DFT results

Th diffusion along the Σ9 (114)[1-10] symmetric tilt grain boundary in fcc Ir was studied in PBEsol (remark: the same calculation in r2SCAN missed its lab check), where its energy barrier for migration along [1-10] of the pair formed by Th on an Ir site and an Ir vacancy equals 2.07 eV and its energy barrier for migration along [22-1] of the pair formed by Th on an Ir site and an Ir vacancy equals 4.84 eV.

Within RPBE, Th transport along the coincidence interface of Ir(111) with α-Al2O3(0001), Al-terminated (3:1 coincidence cell, rotation angle 30°, Al2O3 strained by -1.1% and -1.1%) (remark: the same calculation in r2SCAN missed its lab check; an idealized interface; the cell's two interfaces act on each other across the thin layer) is found to have an energy barrier for migration along [-101] of the pair formed by Th on an Ir site and an Ir vacancy of 2.72 eV and an energy barrier for migration along [1-21] of the pair formed by Th on an Ir site and an Ir vacancy of 2.72 eV.